DFT results

We ran GGA-PBEsol on MnFePdNi5 in Immm (-1.2% biaxial strain in the (010) plane) and found that its V/N is 11.2 Å³ per atom.

When As₄BIn₃ in R3m, #160 is calculated with GGA-PBE, the V/N is 26.0 Å³ per atom.